## tetragonal Mg₄NiBi₂ in I4/mcm
DFT (r2SCAN) results
bare conduction-electron plasma energy E_p: 3.55 eV
minimum principal-axis bare plasma energy ħω_p,min: 3.47 eV
first (lowest) plasmon energy: 13.44 eV
plasmonic quality factor −ε_1/ε_2 at 633 nm: 0.58
fraction of incident sunlight absorbed by an opaque specimen: 34 %
VLT (10 nm film): 24 %

## monoclinic AcIO₅ in C2/c
DFT (r2SCAN) results
effective mass of electrons: 0.57 m0

## monoclinic CuSiF₆·4H₂O in P2₁/c
r2SCAN+rVV10 results
closest H–O contact distance: 0.97 Å
closest H–F contact distance: 1.60 Å
closest Si–F contact distance: 1.69 Å
closest Cu–O contact distance: 1.96 Å

## orthorhombic Sc₂IrCuGa₄ in Amm2
DFT (r2SCAN) results
bulk elastic modulus: 123 GPa

## FeNiB in Pnma
DFT (r2SCAN) results
DOS(E_F): 0.38 per eV per atom

## rhombohedral SbAs in R3̄m
r2SCAN+rVV10 results
bulk resistivity times mean free path along the axis where the product is largest: 103 ×10⁻¹⁶ Ω m²

## Nd2B8O15 in P2/c
DFT (r2SCAN) results
atomic volume: 8.5 A^3/atom

## tetragonal NbVCo₂ in P4/mmm
DFT (r2SCAN) results
interband part of Im ε(ω) at a photon energy of 3 eV: 29
interband part of Im ε(ω) at a photon energy of 5 eV: 11

## monoclinic Cs₂HgOsF₆ in C2/m
DFT (r2SCAN) results
Os spin moment magnitude (with SOC): 0.94 μ_B
total m_s (with SOC): 1.88 μB per formula unit

## orthorhombic Y₂Ge₅ in Pmmn
DFT (r2SCAN) results
ε_1 at 633 nm: -7.1
imaginary part of the dielectric function at 633 nm: 18

## Li5AuO4 in C2/m
DFT (r2SCAN) results
atomic volume: 10.1 A^3/atom

## rhombohedral Zr₂SnP in R3m
DFT (r2SCAN) results
stiffness coefficient c11: 136 GPa
stiffness coefficient c12: 91.4 GPa
stiffness coefficient c13: 94.2 GPa
stiffness coefficient c33: 180 GPa
stiffness coefficient c44: 79.4 GPa
stiffness coefficient c14: -18.0 GPa

## monoclinic RbUO₂(AsO₄) in C2/c
DFT (r2SCAN) results
energy above hull (E_hull): 0.0 meV atom⁻¹
E_coh per atom: 5.33 eV atom⁻¹
calculated density: 4.83 g cm⁻³
formation energy per atom including spin-orbit coupling: -2.439 eV atom⁻¹

## rhombohedral Sr₂Cu₆GaAl in R3̄m
DFT (r2SCAN) results
interband part of Im ε(ω) at a photon energy of 3 eV: 6.1
interband part of Im ε(ω) at a photon energy of 5 eV: 4.5

## La3PtGa3 in Imm2
DFT (r2SCAN) results
mean atoms-in-molecules (AIM) basin volume for La: 25.5 Å^3
mean atoms-in-molecules (AIM) basin volume for Pt: 28.4 Å^3
mean atoms-in-molecules (AIM) basin volume for Ga: 25.8 Å^3

## cubic Sc₆Zn₂ON in Fm3̄m
DFT (r2SCAN) results
DOS(E_F): 0.38 per eV per atom